Crystal & Symmetry & System & Functional & Remark & Result \\
\hline
hydrogenated amorphous silicon carbonitride (a-SiCN:H, 21 at.% H, Si46N32C26H28 cell) & - & reaction Si-N + HCl → Si-Cl + H-N of one molecule with one Si-N bond, one representative bond, length 1.73 Å, reacting Si center with 2 N and 2 C neighbors, departing N with 3 Si at 121° and 122° relative to the bond & transition-state theory on r2SCAN+rVV10 & not checked against measurements; the glass is a bond-switching model; the attacked bond doesn't fully break; no tunnelling or back reaction & log10 of the pre-exponential factor in s⁻¹ at 25 °C, including the zero-point contribution 14.2; log10 of the pre-exponential factor in s⁻¹ at 400 °C, including the zero-point contribution 13.4; log10 of the pre-exponential factor in s⁻¹ at 900 °C, including the zero-point contribution 13.2 \\
MoN & Pnma & Na migration by the vacancy mechanism, on Mo's site, paired with a vacancy of Mo, axes b < c < a & DFT-r2SCAN & this method missed its lab check; the perfect host can distort, which makes this less sure; a structure wasn't relaxed in its final electronic state & extrinsic diffusion activation energy (fixed vacancy concentration) 2.54 eV \\
aminated m-HfO2(001) with 3.8 bridging NH2/nm² and 3.8 bridging OH/nm² & - & F atom (bonded to N of the surface) of reacted F2 (split into F (on N) and F (on Hf)), surface concentration Γ = 0.95 nm⁻² & r2SCAN on r2SCAN+rVV10 geometries & the surface is metastable, as it has a lower form; other products may be lower & net Bader charge of the fluorine atom in the ground state -0.37 e \\
one monolayer of SnGeSe2 in the SnS structure type, oriented with Ge,Se above and Sn,Se below & - & relaxed from a polar start & r2SCAN+rVV10 & not checked against measurements & valence-band maximum (VBM) referenced to the upper vacuum level, located 0.78 of the way along Γ→X -5.053 eV; Y-point conduction-band minimum (CBM) measured from the upper-surface vacuum level -3.712 eV \\
reaction of Nb(CH3)3Cl2 with HI to form Nb(CH3)2Cl2I and CH4 in the gas phase & - & - & ωB97X-D3(BJ) & - & Nb-I distance (new bond, first product) 2.60 Å; Mayer's bond order for the new niobium-iodine bond in the first-listed product 1.16; charge on Nb in the first product from Hirshfeld population analysis 0.70 e; new H–C bond length in the second product 1.10 Å; Mayer bond index for the H-C bond formed in the second product 1.00 \\
amorphous indium gallium zinc oxide with an atomic ratio of In:Ga:Zn = 2:3:1 & - & O atom (of a hydroxyl; neighbours Ga at 1.90 Å (which has 5 O), In at 2.09 Å (6 O); H at 0.983 Å; 0.98 Å from the defect) at interstitial H (charge +1; as a hydroxyl; nearest metals Ga at 2.5 Å, Ga at 2.6 Å, Ga at 2.6 Å, Zn at 2.7 Å and In at 2.8 Å), broadened by 1 eV, energy scale aligned to the experimental peak of ZnO & LAK with a full core hole on r2SCAN geometries & not checked against measurements; a learned potential made the glass & cross section at the 1st of 2 maxima in the O K-edge NEXAFS spectrum 0.79 Mb; peak absorption cross section at the oxygen K edge (2nd peak out of 2) 1.21 Mb \\
Nb5B6 & No. 65 & a < b setting & r2SCAN+SOC & not checked against measurements & G/A (ballistic) across (111) 0.580 ×10¹⁵ S/m²; direction-averaged specific Sharvin conductance 0.591 ×10¹⁵ S/m² \\
amorphous gallium zinc oxide with an atomic Ga:Zn ratio of 2:1 & - & Zn atom (bonded to 4 O; 3.76 Å from the defect) at an O vacancy holding one H (charge +1; as H on metal; the missing O was bonded to 3 Ga; nearest metals Ga at 1.8 Å, Ga at 1.9 Å, Ga at 2.9 Å, Ga at 3.5 Å and Zn at 3.5 Å) & LAK on r2SCAN geometries & such values missed their lab check; a learned potential made the glass & zinc-67 quadrupolar coupling C_Q -30.8 MHz \\